Simulation summary

LDA gives Y5C in R-3m, no. 166 a D(E) averaged from about 0.4 eV below to about 0.4 eV above EF of 1.256 states/eV per atom.

GGA-PBEsol gives Cu3Au3Ag2In6Sn2 in Fmm2, no. 42 a formation enthalpy of -0.1 eV/atom.

PET-MAD-S 1.6 (machine-learned potential) gives Ti2Ir13Rh in Amm2, no. 38 (far pair) a pair binding energy (negative = bound) of 0.027 eV.

GGA-PBEsol predicts that silicon on the tin site (SiSn) in Ag2Sn in C2/m, no. 12 (1 in 12) has a D(E) averaged from about 0.4 eV below to about 0.4 eV above EF of 0.324 states/eV per atom.

LDA predicts that the (11-20) surface plane of YZrPSe in R3m, no. 160 (3.8 Å film) has a D(E) averaged from about 0.2 eV below to about 0.2 eV above EF of 0.985 states/eV per atom.

optB86b-vdW gives a neutral titanium vacancy (VTi) in Ti4PdS8 in F-43m, no. 216 (52-atom cell) a theoretical energy gap between occupied and unoccupied states of 0.000 eV.

r²SCAN predicts that the (100) surface plane of CaZrV2O8 in I-4m2, no. 119 (3.5 Å film) has a theoretical bandgap energy of 3.1 eV.

LDA gives CdHg3STe3 in Amm2 an average volume per atom of 31 Å^3/atom.

HSE predicts that cadmium on the tantalum site (CdTa) in A15 Ta3Sn (1 in 24) has a D(E) averaged from about 0.4 eV below to about 0.4 eV above EF of 0.592 states/eV per atom.

rMS-RPBEl predicts that Cs4BaSrCd2As4 in I-42m has a directionally averaged hole effective mass (harmonic mean) of 3.719 m_e.

r²SCAN predicts that a neutral germanium vacancy (VGe) (site 1 of 4) in SnGe4S2Se3 in R3m, no. 160 (40-atom cell, from the pure elements) (remark: doubtful: it relaxed to a cell whose proportions differ from the given one's by over 8%) has a formation energy E_f of 0.2 eV.

HSE gives the (110) surface of AuCu in I41/amd (12.0 Å film) a work function of 4.6 eV.